First-principles data

crystal & symmetry & functional & formation enthalpy [eV per atom] \\
\hline
ordered KGaI₀.₅Br₂.₅ & P1, triclinic & r2SCAN & -1.31 \\
ZnPb2SnTe4 & P2/m & MACE-MPA-0 (machine-learned potential) & -0.31 \\
CdCu4O5 & I4/mmm & SevenNet-0 (machine-learned potential) & -0.51 \\
LiBrF₆ & R3̄m, rhombohedral & PBEsol & -1.48 \\